First-principles data

Formula, Space group, Case, Functional, Remark, Result
reaction of the HF2⁻ anion with GeHF2–SiH3 (model compound for SiGe) that cleaves the Ge–Si linkage in water, -, "3 additional explicit water molecules, 1 M etchant, associative mechanism", PBE0-D3(BJ)/SMD//B3LYP-D4, "this method missed its lab check; the change with temperature is unreliable; B3LYP-D4 and ωB97M-V disagree, so the saddle may be misplaced; ωB97M-V's barriers for Ge and SiGe are far above those from measured etch rates", log10 of the reaction rate per bond in 1/s from the Eyring equation at 80 °C with 1 M etchant -11.0
gaseous CoOCl, -, name: chlorooxocobalt, binary-encounter-Bethe (BEB) theory on Hartree-Fock orbitals with an ωB97M-V threshold, not checked against measurements; its ionization threshold is unsure; Hartree-Fock's electronic state may differ from DFT's, "k_ion (Maxwellian electrons, kBT = 2 eV) 1.1e-16 m³/s; k_ion (Maxwellian electrons, kBT = 3 eV) 1.1e-15 m³/s; k_ion (Maxwellian electrons, kBT = 5 eV) 8e-15 m³/s; k_ion (Maxwellian electrons, kBT = 10 eV) 4.5e-14 m³/s"
CaSi, "Cmcm, #63", chlorine displaced off-center from the silicon lattice site, r²SCAN, -, "defect relaxation volume (192-site supercell) 12.4 Å3; nearest defect atom–Ca distance 2.55 Å; displacement of the Cl defect atom from its site center 0.95 Å; Q_Bader(Cl), defect atom -0.94 e"
a-InGaZnO (In:Ga:Zn = 10:1:1), -, "O atom (neighbours In at 2.05 Å (which has 4 O), In at 2.05 Å (5 O), In at 2.07 Å (5 O)), pristine structure from quench run 3, 1 eV line broadening, absolute energy scale set by the measured peak of ZnO", r2SCAN with half a core hole, such values missed their lab check; a learned potential made the glass, O K-edge absorption onset at a cross section of 0.25 Mb 531.16 eV; intensity-weighted mean energy of the O K-edge absorption (528–548 eV) 538.35 eV; oxygen K-edge absorption peak energy (1st of 3 peaks) 532.6 eV; O K-edge photoabsorption peak location (no. 2 of 3) 535.5 eV; energy of the 3rd of 3 absorption maxima at the oxygen K edge 538.8 eV
β-Ga2O3, -, "Ge_Ga defect, tetrahedrally coordinated Ga site, charge state +1, free-carrier scattering neglected, defect concentration 1 × 10²⁰ cm⁻³", HSE06 (partly with r2SCAN force constants) + T-matrix and Boltzmann transport, the same calculation in r2SCAN missed its lab check on dopants that give free carriers; the defect's scattering is probably a little low; the longest shear waves are probably too slow, mean phonon-defect scattering rate at 1 THz (force-constant perturbation only) 0.030 ns⁻¹
In2O3 in the amorphous state, -, "In atom (neighbours O at 2.13, 2.19, 2.20 and 2.23 Å; H at 1.76 Å; nearest metal In at 3.26 Å; 1.76 Å from the defect) at an O vacancy holding one H (charge -1; as H on metal; the missing O was bonded to 3 In; nearest metals In at 2.1 Å, In at 2.4 Å, In at 2.5 Å, In at 3.2 Å and In at 3.6 Å)", r2SCAN ΔSCF, "not checked against measurements; a learned potential made the glass; it may ionize in a larger cell; metals trap two of the electrons, and in HSE06 such forms are almost never as stable as charge +1; includes a lasting rearrangement of the glass; without the cell's charged background, about 0.2 eV higher per unit of positive charge", In 3d core-level binding energy shift relative to the In average in the defect-free film 0.21 eV
the gas-phase silylation Ru(C2H5)Cp(CO)2 + SiH4 → Ru(SiH3)Cp(CO)2 + C2H6, -, -, r2SCAN-D4//ωB97X-D3(BJ), not checked against measurements, ΔrH(298 K) -121.7 kJ mol⁻¹
gas-phase dissociative electron attachment e⁻ + PhNHMe → C7H8N (SMILES C[N]c1ccccc1) + H⁻, -, parent molecule: N-methylaniline, PBE0-D3(BJ)//ωB97X-D3(BJ), not checked against measurements, 0 K thermochemical threshold energy 3.07 eV
amorphous In-Ga-Zn oxide (In:Ga:Zn = 1:2:1), -, "O atom (bonded to 1 In and 2 Ga at 1.84 to 2.14 Å), defect-free, quenched sample 3", r2SCAN with semicore states, such values missed their lab check; a learned potential made the glass, nuclear quadrupole coupling constant C_Q of ¹⁷O 4.77 MHz
Si2 adsorbate on the silicon-terminated (112) face of tetragonal-phase MoSi2, -, -, optB88-vdW//rev-vdW-DF2, the same calculation in rev-vdW-DF2 missed its lab check; the surface itself rearranges, E_form using SiH4 gas and H2 gas as references -0.22 eV
gaseous AsClBr, -, name: bromochloroarsenic, PBE0-D3(BJ)//ωB97X-D3(BJ), not checked against measurements; a ground state's spin is unsure, adiabatic electron affinity Eea 1.73 eV; anion vertical detachment energy 1.86 eV
amorphous Al2O3 with 7.2 OH per 100 Å² of surface, -, "reaction OH* + iPrOH → OiPr* + H2O (iPrOH = isopropanol), 1.11 nm² supercell", HSE06-D3(BJ)//r2SCAN+rVV10, r2SCAN+rVV10 missed its lab check on barriers; one patch of a glass that a learned potential made; the slab has a lower form, activation barrier relative to the adsorbed state 1.02 eV; apparent activation energy relative to the separated reactants -0.17 eV
low-density amorphous InGaZnO4 (5.24 g/cm³), -, "O atom (bonded to 2 In and 2 Zn; 1.77 Å from the defect) at interstitial H (charge +1; as a hydroxyl; nearest metals Zn at 2.4 Å, Zn at 2.4 Å, In at 2.7 Å, In at 2.7 Å and In at 2.7 Å)", HSE06 on r2SCAN geometries, "such values missed their lab check; a learned potential made the glass; the sign means little, as η is near 1", nuclear quadrupole coupling constant C_Q of ¹⁷O 1.58 MHz
gas-phase dissociative ionization e⁻ + GaMe2(OSiH3) → GaMe(OSiH3) + CH3⁺ + 2 e⁻, -, -, B2GP-PLYP-D3(BJ)//ωB97X-D3(BJ), not checked against measurements, 0 K thermochemical threshold energy 12.90 eV
NbSi2, "P6222, #180", Si_i defect, PBEsol + transition-state theory with r2SCAN vibrations, the same calculation in r2SCAN missed its lab check on diffusion in compounds, "log10(D_defect,c / cm² s⁻¹) at 300 °C -5.6"
an O vacancy near the interface of SiO2 on the polar faces of 4H-SiC, -, "5.0 Å into the amorphous SiO2 from interface 1, the Si face, (0001), of 4H-SiC against SiO2, at a site bonded to 2 Si", HISS, one site in one model; one charge is only metastable; the same calculation in HSE06 missed its lab check, (+1/0) charge transition level above the VBM of 4H-SiC -0.25 eV